Calculated properties

Within PBE, VNbHf₆N₈ (P2/m, #10) (remark: doubtful: it includes the strain energy of another functional's geometry) is found to have an E_mix (ref. Hf₃VN₄ and Hf₃NbN₄, both R3̄m) of 1.962 meV per atom.